First-principles data

At the optB88-vdW level, a substitutional Cd impurity at the Ga site in rhombohedral InGaZnO4 (IGZO) in R3m (1-in-4 replacement) (remark: doubtful: it includes the strain energy of another functional's geometry) shows a substitutional energy of 3.90 eV.
At the PW91 level, monoclinic SnPbSi3CGe4(010) surface in Cm (3.9 Å thick) shows a calculated smallest direct gap of 0.688 eV.
At the DFT (LDA) level, a substitutional Bi impurity at the Ta site in orthorhombic tantalum niobium carbide (TaNb2C3) in Immm (biaxial ε∥ = +2% in (001) ({110} in cubic indices), 1/5 substitution) shows a density of states within about 0.4 eV of the Fermi energy of 0.304 states/eV per atom.
According to DFT (PBE), the (010) surface plane of monoclinic titanium chromium sulfide (Ti3Cr3S) in Cm (7.6 Å thick) (remark: doubtful) has a density of states within about 0.2 eV of the Fermi energy of 1.140 states/eV per atom.
At the DFT (PBE) level, rhombohedral InGaAsSb(11-20) surface in R3m (4.4 Å thick) shows a γ_surf of 0.35 J m-2.
At the DFT (r2SCAN) level, a free-standing 2D crystal of Zr3PtSeS7 shows an E_vac − E_CBM of 5.50 eV.
According to PBE+D3(BJ), trigonal Tl2Ga2SSe3 in P3m1 has a cell parameter a of 3.912 angstrom and a lattice constant c of 16.20 angstrom.
At the hybrid DFT (HSE06) level, a free-standing 2D crystal of GaSe (gallium selenide) shows a calculated maximum bandgap in the neighbourhood of the Fermi energy of 3.071 eV and a calculated E_LUMO − E_HOMO of 3.071 eV.